Ni2 Sn1 V1 (space group C2/m, #12) was studied in r2SCAN, where its mean Bader atomic volume of nickel equals 13.4 Å³, its mean Bader atomic volume of vanadium equals 10.6 Å³ and its mean Bader atomic volume of tin equals 17.1 Å³.
Within r2SCAN, barium monogermanide (space group I4$_{1}$/amd, #141) is found to have a mean Bader atomic volume of barium of 31.4 Å³ and a mean Bader atomic volume of germanium of 35.8 Å³.
Co2 Hf1 Zn1 Zr1 (space group Imm2, #44) was studied in r2SCAN, where its mean Bader atomic volume of hafnium equals 15.0 Å³, its mean Bader atomic volume of zirconium equals 14.5 Å³, its mean Bader atomic volume of cobalt equals 16.7 Å³ and its mean Bader atomic volume of zinc equals 15.2 Å³.
Within r2SCAN, Al3 C3 W2 Y4 (space group C2/c, #15) is found to have a mean Bader atomic volume of yttrium of 15.1 Å³, a mean Bader atomic volume of tungsten of 18.9 Å³, a mean Bader atomic volume of aluminum of 23.5 Å³ and a mean Bader atomic volume of carbon of 14.3 Å³.
Co1 Hf1 Ni1 Zr1 (space group F$\bar{4}$3m, #216) was studied in r2SCAN, where its mean Bader atomic volume of hafnium equals 14.7 Å³, its mean Bader atomic volume of zirconium equals 14.1 Å³, its mean Bader atomic volume of cobalt equals 18.0 Å³ and its mean Bader atomic volume of nickel equals 17.8 Å³.
Br8 Ra1 Sr3 (space group I4/mmm, #139) was studied in r2SCAN+rVV10, where its mean Bader atomic volume of radium equals 30.6 Å³, its mean Bader atomic volume of strontium equals 20.0 Å³ and its mean Bader atomic volume of bromine equals 39.2 Å³.
Within r2SCAN+rVV10, Te5 Y6 Zn1 (space group C2/m, #12) is found to have a mean Bader atomic volume of yttrium of 17.4 Å³, a mean Bader atomic volume of zinc of 35.0 Å³ and a mean Bader atomic volume of tellurium of 40.8 Å³.
Co4 Sc1 Zn1 (space group F$\bar{4}$3m, #216) was studied in r2SCAN, where its mean Bader atomic volume of scandium equals 10.2 Å³, its mean Bader atomic volume of cobalt equals 13.3 Å³ and its mean Bader atomic volume of zinc equals 13.8 Å³.
Within r2SCAN, CuSi2P3 (space group Cc) is found to have a mean Bader atomic volume of copper of 13.9 Å³, a mean Bader atomic volume of silicon of 9.0 Å³ and a mean Bader atomic volume of phosphorus of 25.0 Å³.
Within r2SCAN, Ti4Ru5Ge (space group P4/mmm) is found to have a mean Bader atomic volume of titanium of 9.0 Å³, a mean Bader atomic volume of ruthenium of 18.7 Å³ and a mean Bader atomic volume of germanium of 12.7 Å³.
C$_{12}$H$_{8}$AgAsF$_{6}$N$_{4}$S (space group P$\bar{1}$, #2) was studied in r2SCAN+rVV10, where its mean Bader atomic volume of silver equals 20.9 Å³, its mean Bader atomic volume of carbon equals 9.9 Å³, its mean Bader atomic volume of arsenic equals 5.0 Å³, its mean Bader atomic volume of nitrogen equals 12.8 Å³, its mean Bader atomic volume of hydrogen equals 6.0 Å³ and its mean Bader atomic volume of sulfur equals 22.4 Å³.
rhodochrosite (manganous carbonate) was studied in r2SCAN+U, where its mean Bader atomic volume of manganese equals 10.0 Å³, its mean Bader atomic volume of carbon equals 3.0 Å³ and its mean Bader atomic volume of oxygen equals 12.9 Å³.
Cu2 La2 Ni15 (space group R$\bar{3}$m, #166) was studied in r2SCAN, where its mean Bader atomic volume of lanthanum equals 18.9 Å³, its mean Bader atomic volume of nickel equals 12.2 Å³ and its mean Bader atomic volume of copper equals 11.4 Å³.
Within r2SCAN+U, Cu1 F11 Na1 Zr2 (space group P$\bar{1}$, #2) is found to have a mean Bader atomic volume of sodium of 8.3 Å³, a mean Bader atomic volume of copper of 9.2 Å³, a mean Bader atomic volume of zirconium of 9.5 Å³ and a mean Bader atomic volume of fluorine of 15.5 Å³.
Within r2SCAN, Co3 Ru1 Ta2 (space group P6$_{3}$/mmc, #194) is found to have a mean Bader atomic volume of tantalum of 14.2 Å³, a mean Bader atomic volume of cobalt of 11.7 Å³ and a mean Bader atomic volume of ruthenium of 16.5 Å³.
H6 La1 Na1 Sr1 (space group P3, #143) was studied in r2SCAN, where its mean Bader atomic volume of sodium equals 10.2 Å³, its mean Bader atomic volume of strontium equals 18.7 Å³, its mean Bader atomic volume of lanthanum equals 21.3 Å³ and its mean Bader atomic volume of hydrogen equals 12.5 Å³.
Within r2SCAN+rVV10, Cu1 Fr2 Sb1 (space group Cmcm, #63) is found to have a mean Bader atomic volume of francium of 44.5 Å³, a mean Bader atomic volume of copper of 25.5 Å³ and a mean Bader atomic volume of antimony of 48.7 Å³.
Within r2SCAN, Sc5 Si2 Sn2 (space group Cmce, #64) is found to have a mean Bader atomic volume of scandium of 12.3 Å³, a mean Bader atomic volume of tin of 37.3 Å³ and a mean Bader atomic volume of silicon of 28.5 Å³.
Cs2Hg2CrBr4 (space group I4/mmm) was studied in r2SCAN+rVV10, where its mean Bader atomic volume of cesium equals 36.2 Å³, its mean Bader atomic volume of mercury equals 35.2 Å³, its mean Bader atomic volume of chromium equals 12.6 Å³ and its mean Bader atomic volume of bromine equals 35.6 Å³.
C16H11N3O2 (space group P-1) was studied in r2SCAN+rVV10, where its mean Bader atomic volume of carbon equals 9.9 Å³, its mean Bader atomic volume of hydrogen equals 6.1 Å³, its mean Bader atomic volume of oxygen equals 18.1 Å³ and its mean Bader atomic volume of nitrogen equals 13.6 Å³.
Fe2 Ni5 Pt2 (space group C2/m, #12) was studied in r2SCAN, where its mean Bader atomic volume of iron equals 10.5 Å³, its mean Bader atomic volume of nickel equals 11.1 Å³ and its mean Bader atomic volume of platinum equals 16.3 Å³.
Within r2SCAN, N6 Sc1 W2 Y1 (space group C2/c, #15) is found to have a mean Bader atomic volume of yttrium of 13.1 Å³, a mean Bader atomic volume of scandium of 9.6 Å³, a mean Bader atomic volume of tungsten of 12.6 Å³ and a mean Bader atomic volume of nitrogen of 17.0 Å³.
Cl5 Li2 Ni1 (space group Cmcm, #63) was studied in r2SCAN+U+rVV10, where its mean Bader atomic volume of lithium equals 3.6 Å³, its mean Bader atomic volume of nickel equals 9.3 Å³ and its mean Bader atomic volume of chlorine equals 29.0 Å³.
Within r2SCAN, Au2 Sb1 Y5 (space group I4/mcm, #140) is found to have a mean Bader atomic volume of yttrium of 18.8 Å³, a mean Bader atomic volume of gold of 35.9 Å³ and a mean Bader atomic volume of antimony of 44.1 Å³.